r²SCAN+rVV10 run on Nb1 O3 Sn1 (P-1) finished: crystallographic density D_x = 5.79 g/cm³, signed distance to the hull of all other phases (positive above) = 42 meV atom⁻¹, atomization energy per atom = 6.09 eV atom⁻¹, density of states at the Fermi level = 0.03 per eV per atom
r2SCAN run on K2 O1 (Fddd) finished: crystallographic density D_x = 2.43 g/cm³, signed distance to the hull of all other phases (positive above) = 181 meV atom⁻¹, atomization energy per atom = 2.50 eV atom⁻¹; vs observed: K2 O1 (Fm-3m): cohesive energy = 2.73 eV per atom (atomization enthalpy at 298 K, from measured heats, thermochemical cycle); K2 O1 (phase not stated): density = 2.32 g/cm³ (293 K, cubic)
r2SCAN run on Mn4 N3 (R-3m) finished: crystallographic density D_x = 5.39 g/cm³, signed distance to the hull of all other phases (positive above) = 82 meV atom⁻¹, atomization energy per atom = 4.40 eV atom⁻¹, density of states at the Fermi level = 0.18 per eV per atom
r²SCAN+U run on Mo1 O4 P1 (Cmcm) finished: crystallographic density D_x = 4.46 g/cm³
r²SCAN+rVV10 run on AuSbS3 (Pnma) finished: crystallographic density D_x = 6.13 g/cm³, signed distance to the hull of all other phases (positive above) = 194 meV atom⁻¹, atomization energy per atom = 3.17 eV atom⁻¹
r²SCAN+rVV10 run on ZrSe4 (P21/m) finished: crystallographic density D_x = 5.14 g/cm³, signed distance to the hull of all other phases (positive above) = 82 meV atom⁻¹, atomization energy per atom = 4.27 eV atom⁻¹, density of states at the Fermi level = 0.12 per eV per atom
SCAN run on Cu3 O4 (Fm-3m) finished: crystallographic density D_x = 4.87 g/cm³, density of states at the Fermi level = 0.26 per eV per atom
r2SCAN run on B1 Cs1 O2 (I4/mcm) finished: crystallographic density D_x = 3.51 g/cm³, signed distance to the hull of all other phases (positive above) = 147 meV atom⁻¹, atomization energy per atom = 5.42 eV atom⁻¹; vs observed: B1 Cs1 O2 (cubic): density = 3.7 g/cm³ (approximate)
r²SCAN+rVV10 run on Pd1 Sb2 (Pnnm) finished: crystallographic density D_x = 8.20 g/cm³, atomization energy per atom = 3.69 eV atom⁻¹, density of states at the Fermi level = 0.409 per eV per atom; vs observed: Pd1 Sb2 (pyrite, Pa-3): density = 8.625 g/cm³ (298 K)
r²SCAN+rVV10 run on Cu1 Ga1 Ge1 P3 (P4/nmm) finished: crystallographic density D_x = 5.11 g/cm³, signed distance to the hull of all other phases (positive above) = 319 meV atom⁻¹, atomization energy per atom = 3.60 eV atom⁻¹, density of states at the Fermi level = 0.19 per eV per atom
r²SCAN+rVV10 run on ordered In0.5Ga1.5S3 (Pnma) finished: crystallographic density D_x = 3.91 g/cm³, signed distance to the hull of all other phases (positive above) = 1 meV atom⁻¹, atomization energy per atom = 3.83 eV atom⁻¹
r2SCAN run on Ga1 O4 Y1 Zn1 (P4/nbm) finished: crystallographic density D_x = 5.34 g/cm³, signed distance to the hull of all other phases (positive above) = 299 meV atom⁻¹, atomization energy per atom = 5.16 eV atom⁻¹
r2SCAN run on ordered Zr2Cd0.2Zn1.8Sn (Cm), without spin polarization finished: crystallographic density D_x = 7.61 g/cm³, atomization energy per atom = 3.91 eV atom⁻¹, density of states at the Fermi level = 0.629 per eV per atom
r2SCAN run on ScZrN (R-3m) finished: crystallographic density D_x = 5.32 g/cm³, signed distance to the hull of all other phases (positive above) = 38 meV atom⁻¹, atomization energy per atom = 6.26 eV atom⁻¹, density of states at the Fermi level = 0.28 per eV per atom
r2SCAN run on Ag2 As2 O7 Sr1 (C2) finished: crystallographic density D_x = 5.29 g/cm³, signed distance to the hull of all other phases (positive above) = 38 meV atom⁻¹, atomization energy per atom = 4.24 eV atom⁻¹
r2SCAN run on ordered Sc0.2Ga0.8N (Cmc2_1) finished: crystallographic density D_x = 5.49 g/cm³, signed distance to the hull of all other phases (positive above) = 85 meV atom⁻¹, atomization energy per atom = 4.81 eV atom⁻¹